Calculated properties

| Crystal | System | Functional | Remark | Result |
|---|---|---|---|---|
| isolated slab with 2 metal-atom layers built from bulk P42/nmc HfO2 in the (001) orientation | indexed in a 3.6 × 3.6 × 5.2 Å basis, double-sided H2O adsorption, 2 per side per 25 Å² cell | LDA on r2SCAN+rVV10 geometries | not checked against measurements; the film left that phase as it relaxed, and what it became depends on the search | slab energy in excess of the bulk crystal and free H2O at 0 K, divided by the total area of both surfaces -0.674 J m-2; E − E_ref (ref.: bulk monoclinic P21/c with isolated H2O at 0 K) -420.4 meV per cation |
| a free-standing (111) film of 2 cation layers cut from polar orthorhombic (Pca21) Hf0.5Zr0.5O2 | polar axis c, Hf and Zr in alternate planes, with 4 H2O taken up on each face per 45 Å² cell | one-shot HSE06 on r2SCAN+rVV10 orbitals and geometries | not checked against measurements; includes the effect of the field from its faces' net charge | slab energy in excess of the bulk crystal and free H2O at 0 K, divided by the total area of both surfaces -0.182 J m-2; E − E_ref (ref.: bulk monoclinic P21/c with isolated H2O at 0 K) -63.1 meV per cation |
| vacuum-separated ZrO2 (011) slab containing 8 cation planes and constructed from the non-centrosymmetric orthorhombic structure (space group Pca2_1) | polarized along c, with F⁻ adsorbates on the positive surface and fluorine substituted for oxygen on the negative, each at a coverage of 2 per 38 Å² | one-shot HSE06 on r2SCAN+rVV10 orbitals and geometries | not checked against measurements; includes the effect of the field from its faces' net charge; it may have no barrier to the lower form; only metastable | area-normalized excess energy ΔE/2A (average of both faces, relative to the crystal and free HF and H2O at 0 K) 0.600 J m-2; ΔE vs. bulk m-phase (P21/c) and free HF and H2O at 0 K 239.6 meV per cation |